Simulation summary

1. NiCuAl (Cmcm, no. 63), ε_biax = +1.2% in the (010) plane: DFT (r2SCAN) longest distance from Ni to its first shell of neighbours 3.103 Å, strain normal to the (010) plane -0.986 %
2. WNi2 (Immm), -2% biaxial strain in the (001) plane: DFT (r2SCAN) longest distance from Ni to its first shell of neighbours 2.648 Å, strain normal to the (001) plane 1.615 %